formula, symmetry, case, theory, remark, result
Ba3 O1 Si1, Pnma, -, r2SCAN+SOC, "The undoped crystal's own electrons and holes change the coefficient by 10 μV/K or more up to 10¹⁹ per cm³ at 600 K and up to 10²⁰ at 900 K, and the second set's often at heavier doping and lower temperature too. Those values, of which some even have their sign reversed, hang on the gap, and on giving electrons and holes the same relaxation time. r2SCAN usually makes a gap too narrow. HSE06 gives these bands a gap of 0.60 eV", "undoped conductivity over relaxation time (c, 300 K) 0.00043 ×10¹⁸ per Ω m s; undoped conductivity over relaxation time (c, 600 K) 0.083 ×10¹⁸ per Ω m s; undoped conductivity over relaxation time (c, 900 K) 0.66 ×10¹⁸ per Ω m s"
B6 Fe1 O18 Sr6 Y1, R-3, -, r2SCAN+U, -, mean on site force constant (Sr) 115 N/m; mean on site force constant (Y) 238 N/m; mean on site force constant (Fe) 257 N/m; mean on site force constant (B) 617 N/m; mean on site force constant (O) 299 N/m
O6 Sc1 Y3, R-3, at 300 kelvin, DFT (r2SCAN), -, cubic forces at classical thermal displacements percent of harmonic 14; four phonon percent of heat carrying phonons scattering 2; tunnelling percent of conductivity 4
Mg6 Si1 Sn2, Immm, valence-band holes, r2SCAN+SOC, "The undoped crystal's own electrons and holes change the coefficient by 10 μV/K or more up to 10¹⁸ per cm³ at 300 K, up to 10¹⁹ at 600 K and up to 10²⁰ at 900 K, and the second set's often at heavier doping and lower temperature too. Those values, of which some even have their sign reversed, hang on the gap, and on giving electrons and holes the same relaxation time. r2SCAN usually makes a gap too narrow. HSE06 gives these bands a gap of 0.26 eV", Seebeck coefficient at 600 K (doping 1e+18 per cm³) -86 μV/K; Seebeck coefficient at 600 K (doping 1e+19 per cm³) 136 μV/K; Seebeck coefficient at 600 K (doping 1e+20 per cm³) 188 μV/K; Seebeck coefficient at 600 K (doping 1e+21 per cm³) 69 μV/K